* low-cristobalite SiO$_{2}$(101) (single-silanol coverage: 4.9 nm⁻²), band of the O-H stretch of hydrogen-bonded OH bonded to Si (one mode per cell) at the reacting site after the step O-HfCl3* + MeNH2 → O-HfCl2(NHMe)* + HCl (earlier: HfCl4 binds at O-H and loses Cl as HCl), cell covering 1.6 square nanometres: rev-vdW-DF2 (remark: the product may have lower forms) average length of the stretching bonds 1.009 Å